Calculated properties

When a sheet of HfSSe (Cm) (2 layers) is calculated with rVV10, the E_vac − E_VBM is 5.92 eV. When the (100) surface plane of InPO4 (I-4, tetragonal) (thickness t = 7.8 Å) is calculated with PBEsol, the E_vac − E_VBM is 8.26 eV. We ran LDA on a 2D form of ilmenite-type SnTiO3 (N = 2 layers) and found that its E_vac − E_VBM is 4.82 eV. We ran r2SCAN on a Cl-on-S substitution (Cl_S) (next to 1 Re and 2 W) in a sheet of TaWReS6 (site fraction 1/30) (remark: doubtful) and found that its E_vac − E_VBM is 5.25 eV. We ran HSE06 on the (110) surface plane of Nowotny–Juza LiZnAs (thickness t = 16.6 Å) and found that its E_vac − E_VBM is 4.37 eV. When the (100) surface plane of Cs4RhO4 (I4/m, tetragonal) (thickness t = 17.2 Å) is calculated with SCAN+rVV10 (remark: not the ground state), the E_vac − E_VBM is 1.92 eV. We ran HSEsol on the (100) surface plane of ordered TlBr0.8I0.2 (C2/m, monoclinic) (thickness t = 13.5 Å) and found that its E_vac − E_VBM is 5.95 eV. When a 2D form of Ca2PbBr6 is calculated with PBEsol, the E_vac − E_VBM is 6.99 eV. We ran N12-SX on a (11-20) slab of KZnP (approx. thickness 8 Å, Na instead of the outermost K) and found that its E_vac − E_VBM is 4.94 eV. We ran vdW-DF-cx on the (100) surface plane of Li3ClI2 (Imm2, orthorhombic) (thickness t = 8.6 Å) and found that its E_vac − E_VBM is 6.57 eV. We ran WC on the (010) surface of Pb7S5Se2 (P-1) (8.5 Å film) and found that its E_vac − E_VBM is 4.40 eV. We ran HSE12 on the (10-10) surface plane of Pb2Sn4S3Se3 (P-3m1, trigonal) (thickness t = 3.6 Å) and found that its E_vac − E_VBM is 5.08 eV. We ran HSE06 on the (010) surface of RaAg2SnS4 (I222) (3.6 Å film) and found that its E_vac − E_VBM is 6.42 eV. We ran r2SCAN on the (100) surface plane of ordered Sn0.25Ge0.75 (P2/m, monoclinic) (H-terminated 6.8 Å slab) (remark: doubtful: a label or description may not fit the structure that was computed) and found that its E_vac − E_VBM is 4.58 eV. When the (010) surface of CdHg2Zn2Se5 (Imm2) (6.3 Å film) is calculated with HSE06, the E_vac − E_VBM is 5.80 eV. When the (001) surface plane of TlZnCl3 (C2/m, monoclinic) (thickness t = 4.9 Å) is calculated with HSE12, the E_vac − E_VBM is 8.05 eV. We ran rVV10 on a sheet of Ca2PbI6 (P-31m) (3 layers) and found that its E_vac − E_VBM is 6.43 eV. We ran r2SCAN on the (110) surface plane of wurtzite-derived Mg2SbN3 (thickness t = 15.4 Å) and found that its E_vac − E_VBM is 5.62 eV. We ran HSE06+D3(BJ) on a 2D form of InSnTe (R-3m, rhombohedral) (N = 2 layers) and found that its E_vac − E_VBM is 5.07 eV. When a 2D form of In7GaSe5S3 (Pm, monoclinic) (layer number N = 1) is calculated with HSE06+D3(BJ) (remark: doubtful), the E_vac − E_VBM is 6.50 eV. We ran PBEsol on the (10-11) surface plane of SrMg2P2O8 (P-3, trigonal) (thickness t = 11.8 Å) and found that its E_vac − E_VBM is 6.44 eV. When the (010) surface of ScIn2N3 (Immm) (4.6 Å film) is calculated with HSEsol, the E_vac − E_VBM is 4.64 eV. When a 2D form of HfS2 is calculated with PBE0@PBE, the E_vac − E_VBM is 7.32 eV. We ran HISS+SOC on the (100) surface of CdHg2ZnS4 (I-42m) (8.6 Å film) and found that its E_vac − E_VBM is 7.31 eV. We ran r2SCAN on the (010) surface plane of ordered In0.25Al0.75P (Cm, monoclinic) (thickness t = 5.9 Å) and found that its E_vac − E_VBM is 5.90 eV. Experiment gives SnS (Pnma) an ionisation energy of 4.71 eV (single crystal, 300 K, XPS). When the (001) surface plane of SnS (P212121, orthorhombic) (thickness t = 19.4 Å) is calculated with WC (remark: doubtful: the cells may differ in a second way, such as a distortion that only some of them made, so their differences needn't come from the stated change), the E_vac − E_VBM is 4.33 eV. We ran HSE06 on the (11-20) surface plane of SrMg2P2 (P-3m1, trigonal) (thickness t = 6.4 Å) and found that its E_vac − E_VBM is 4.52 eV. When the (010) surface plane of In4GaP4As (Imm2, orthorhombic) (thickness t = 8.2 Å) is calculated with AM05, the E_vac − E_VBM is 4.98 eV. When the (100) surface plane of FrNa2SbS4 (I-42m, tetragonal) (thickness t = 3.7 Å) is calculated with r2SCAN+rVV10, the E_vac − E_VBM is 5.89 eV. We ran LDA on the (110) surface plane of GaAl2P3 (Cmc21, orthorhombic) (thickness t = 7.6 Å) and found that its E_vac − E_VBM is 5.72 eV. We ran WC on the (100) surface plane of ordered In0.2Al0.8Sb (I-4m2, tetragonal) (thickness t = 8.8 Å) and found that its E_vac − E_VBM is 4.67 eV. We ran PBEsol on the (010) surface plane of LiLa2O3H (Immm, orthorhombic) (thickness t = 5.6 Å) and found that its E_vac − E_VBM is 3.36 eV.